Eliashberg theory (on r2SCAN's linear response, with PBEsol's spin-orbit correction) gives KPt2Be2 in I4/mmm (spin-orbit: if heavy) a superconducting transition temperature from isotropic Eliashberg theory of 0.0 K, a superconducting transition temperature from anisotropic Eliashberg theory in r2SCAN, including any correction for spin-orbit coupling of 0.0 K, a λ$_{e}$-ph of 0.30, a r2SCAN logarithmically averaged phonon energy ħω_log, with the spin-orbit coupling correction if any of 15.8 meV, an electronic heat capacity coefficient calculated with r2SCAN, after any correction for spin-orbit interaction of 3.34 mJ/(mol K²) and a product λ⟨ω²⟩ of EPC constant and mean square phonon frequency in r2SCAN, with any SOC correction of 275 meV². r2SCAN+rVV10 predicts that Sr$_{2}$PrY$_{2}$As$_{4}$Br in R-3m (temperature: 300) has a κ$_{L}$,c(300 K) from DFT (r2SCAN) + phonon BTE of 2.51 W m⁻¹ K⁻¹.